rev-vdW-DF2//r²SCAN+rVV10 predicts that the reaction HfCp(OMe)3 → C8H13HfO3* + H* (by C-H scission; HfCp(OMe)3 = (cyclopentadienyl)trimethoxohafnium) at a full inhibitor layer of (dimethylamino)trimethylsilane (bound by SiMe3(NMe2) → SiC5H14N* + ½ H2; 1.9 per nm²), less one molecule per cell, on pristine Ru(0001) (supercell area of 1.57 nm²) (remark: not checked against measurements; an unconfirmed saddle) has a saddle-point energy relative to the isolated reactants of -1.34 eV, a barrier height measured from the adsorbed state of 0.50 eV and a change in transition-state energy on inhibition, inhibited minus uninhibited, most favourable site on each surface of 0.49 eV.
optB88-vdW//r²SCAN+rVV10 predicts that the reaction HfCp(NMe2)3 → Hf(C5H5)(NMe2)2* + NMe2* (HfCp(NMe2)3 = (cyclopentadienyl)tris(dimethylamido)hafnium) at a full inhibitor layer of (dimethylamino)trimethylsilane (bound by SiMe3(NMe2) → SiC5H14N* + ½ H2; 2.0 per nm²) on bare W(110) (1.48 nm² cell) (remark: not checked against measurements; from a constrained structure, not a true saddle; the inhibitors move aside, over an unknown barrier) has a saddle-point energy relative to the isolated reactants of 2.01 eV, a barrier height measured from the adsorbed state of 2.92 eV and a change in transition-state energy on inhibition, inhibited minus uninhibited, most favourable site on each surface of 4.24 eV.
rev-vdW-DF2//r²SCAN+rVV10 gives the reaction [C6H4N3]* + MoO2Cl2 → Cl* + [C6H4N3]MoO2Cl at a full inhibitor layer of benzotriazole (bound by benzotriazole + NH2* → C6H4N3* + NH3; 3.4 per nm²), less one molecule per cell, on a-Si3N4 with an areal density of 4.3 per nm² for NH2 and 4.3 per nm² for NH (supercell area of 1.16 nm²) (remark: not checked against measurements; from a constrained structure, not a true saddle; its edge-sharing tetrahedra may be unusually reactive; one patch of a glass that a learned potential made; the slab has a lower form) a saddle-point energy relative to the isolated reactants of 0.09 eV and a barrier height measured from the adsorbed state of 1.10 eV.
ωB97M-V//r²SCAN+rVV10 predicts that the reaction [C2H3O2]* + Ru(EtCp)(dmpd) → dmpd* + [C2H3O2]Ru(EtCp) (Ru(EtCp)(dmpd) = (2,4-dimethylpentadienyl)(ethylcyclopentadienyl)ruthenium) at a full inhibitor layer of acetic acid (bound by AcOH + OH* → C2H3O2* + H2O; 0.7 per nm²) on methylated amorphous SiO2 (a model of SiOCH), with 2.8 Si-CH3 and 1.4 OH per nm² (1.45 nm² cell) (remark: not checked against measurements; a higher saddle may lie on the way; from a constrained structure, not a true saddle; one patch of a glass that a learned potential made; the slab may have a lower form) has a saddle-point energy relative to the isolated reactants of 3.31 eV and a barrier height measured from the adsorbed state of 4.08 eV.